Simulation summary

Calculations on CoCdMg$_{30}$O$_{32}$ (P4/mmm, No. 123) with Boltzmann equation in r2SCAN+U yield a mean fractional linewidth ⟨Γ/ω⟩ at T = 300 K from the r2SCAN+U phonon Boltzmann equation of 0.90 %.
With Boltzmann equation in r2SCAN+U, we obtain for VMnO$_{4}$ (C2/c, No. 15) (temperature: 300) a mean fractional linewidth ⟨Γ/ω⟩ at T = 300 K from the r2SCAN+U phonon Boltzmann equation of 1.81 % and a relative contribution of phonon coherences to the lattice thermal conductivity at 300 K (BTE, r2SCAN+U) of 4.46 %.
Calculations on TlMn2Cl6 (P-31m) (temperature: 300) with Boltzmann equation in r2SCAN+U+rVV10 yield a mean fractional linewidth ⟨Γ/ω⟩ at T = 300 K from the r2SCAN+U phonon Boltzmann equation of 7.65 % and a relative contribution of phonon coherences to the lattice thermal conductivity at 300 K (BTE, r2SCAN+U) of 39.78 %.
Calculations on Cu$_{2}$PO$_{4}$F (C2/c, No. 15) with Boltzmann equation in r2SCAN+U yield a mean fractional linewidth ⟨Γ/ω⟩ at T = 300 K from the r2SCAN+U phonon Boltzmann equation of 8.40 %.
With Boltzmann equation in r2SCAN+U, we obtain for BaGdFe4O7 (P21) a mean fractional linewidth ⟨Γ/ω⟩ at T = 300 K from the r2SCAN+U phonon Boltzmann equation of 8.17 %.
Calculations on Cr$_{4}$Cu$_{3}$LaO$_{12}$ (Im-3, No. 204) with Boltzmann equation in r2SCAN+U yield a mean fractional linewidth ⟨Γ/ω⟩ at T = 300 K from the r2SCAN+U phonon Boltzmann equation of 0.54 %.
Calculations on Cu$_{2}$Ca$_{4}$O$_{7}$ (P2$_{1}$/c, No. 14) with Boltzmann equation in r2SCAN+U yield a mean fractional linewidth ⟨Γ/ω⟩ at T = 300 K from the r2SCAN+U phonon Boltzmann equation of 12.92 %.
With Boltzmann equation in r2SCAN+U, we obtain for V$_{6}$SnO$_{12}$ (P-1, No. 2) (temperature: 300) a mean fractional linewidth ⟨Γ/ω⟩ at T = 300 K from the r2SCAN+U phonon Boltzmann equation of 3.00 % and a relative contribution of phonon coherences to the lattice thermal conductivity at 300 K (BTE, r2SCAN+U) of 15.00 %.